HSE06 predicts that an As(N) center in beta-Si3N4 (N sublattice position coordinated by 3 Si atoms, mean separation 1.73 Å, total spin magnetization 1 μB (charge state +1), 0 μB (charge state 0), metastable state of the 0 defect) (remark: one charge is never the lowest (negative U); such values missed their lab check) has a 0 K emission peak width (FWHM) for capture of a CBM electron by the +1 charge state of 0.61 eV and a spectral width of the emission at T = 0 K (h⁺ capture, initial q = 0) of 0.58 eV.
HSE06 gives In(Si)-V(Si) in diamond cubic Si (spin-polarized, total moment 1 μB at charge state 0 and 2 μB at charge state -1) (remark: it has rearranged away from the named sites; the spin is unsure; such values missed their lab check) a 0 K emission peak width (FWHM) for capture of a CBM electron by the 0 charge state of 0.07 eV and a spectral width of the emission at T = 0 K (h⁺ capture, initial q = -1) of 0.06 eV.
DD-r²SCAN predicts that Se on O's site in monoclinic HfO2 [P21/c] (on the O site with 4 Hf neighbours at a mean 2.20 Å, net spin 1 μB at charge +5 and 0 μB at charge +4) (remark: it has rearranged away from the named sites; one charge is never the lowest (negative U); an unsure charge correction; such values missed their lab check) has a 0 K emission peak width (FWHM) for capture of a CBM electron by the +5 charge state of 0.50 eV.
HISS predicts that a Te(O) center in monoclinic ZrO2 [P21/c] (O sublattice position coordinated by 4 Zr atoms, mean separation 2.21 Å, total spin magnetization 1 μB (charge state +5), 0 μB (charge state +4), metastable state of the +4 defect) (remark: it has rearranged away from the named sites; one charge is never the lowest (negative U); an unsure charge correction; the host also self-traps holes; such values missed their lab check) has a spectral width of the emission at T = 0 K (h⁺ capture, initial q = +4) of 0.45 eV.
HISS predicts that N on O's site in InGaZnO4 [P2/m] (with its cations ordered, on the O site with 2 Ga + 2 Zn neighbours at a mean 2.03 Å, net spin 2 μB at charge +1 and 1 μB at charge 0, in a metastable form at charge +1) (remark: one charge is never the lowest (negative U); such values missed their lab check) has a 0 K emission peak width (FWHM) for capture of a CBM electron by the +1 charge state of 0.53 eV.
DD-r²SCAN predicts that V(O)-V(Si) in low quartz (SiO2) (spin-polarized, total moment 1 μB at charge state +1 and 0 μB at charge state 0) (remark: one charge is never the lowest (negative U); such values missed their lab check) has a 0 K emission peak width (FWHM) for capture of a CBM electron by the +1 charge state of 0.78 eV.
HISS gives a Ga(Al) center in corundum (Al2O3) (spin-polarized, total moment 1 μB at charge state -1 and 0 μB at charge state -2) (remark: one charge is never the lowest (negative U); such values missed their lab check) a spectral width of the emission at T = 0 K (h⁺ capture, initial q = -2) of 0.73 eV.
DD-r²SCAN gives As on O's site in β-Ga2O3 [C2/m] (on the O site with 3 Ga neighbours at a mean 1.91 Å, net spin 1 μB at charge +2 and 0 μB at charge +1, in a metastable form at charge +1) (remark: one charge is never the lowest (negative U); such values missed their lab check) a 0 K emission peak width (FWHM) for capture of a CBM electron by the +2 charge state of 0.51 eV.
r2SCAN predicts that Os on C's site in C [Fd-3m] (net spin 0 μB at charge 0 and 1 μB at charge -1) (remark: one charge would lose its carrier to a band; such values missed their lab check) has a spectral width of the emission at T = 0 K (h⁺ capture, initial q = -1) of 0.22 eV.
HSE06 predicts that V(Si)-V(Si) in zincblende Si0.5Ge0.5 (chemically ordered alloy, total spin moment of 1 μ_B in the +1 charge state and 0 μ_B in the 0 charge state) (remark: the same atoms are lower as another defect; it has rearranged away from the named sites; the spin is unsure; may be a broken-symmetry spin state; such values missed their lab check) has a 0 K emission peak width (FWHM) for capture of a CBM electron by the +1 charge state of 0.10 eV.
HSE06 predicts that a Li(In) center in bixbyite In2O3 (In site with O coordination number 6 and average bond distance 2.19 Å, supercell moment 1 μB for charge +1, 0 μB for charge 0) (remark: the same atoms are lower as another defect; such values missed their lab check) has a 0 K emission peak width (FWHM) for capture of a CBM electron by the +1 charge state of 0.47 eV.
HISS gives a Pt(i) center in 4H-SiC (spin-polarized, total moment 0 μB at charge state +2 and 1 μB at charge state +1) (remark: such values missed their lab check) a 0 K emission peak width (FWHM) for capture of a CBM electron by the +2 charge state of 0.30 eV.